Calculated properties

triclinic Ir3Co4 (P-1); MACE-MPA-0 (machine-learned potential) (remark: without LO-TO splitting); highest Γ-point phonon frequency 219 cm⁻¹
monoclinic TaNbO5 (C2), F-for-O substitution (FO) (site 1 of 6), 1 of 30 replaced; DFT (r2SCAN); net spin magnetic moment per cell 1 μB; largest atomic spin magnetic moment 0.320 μB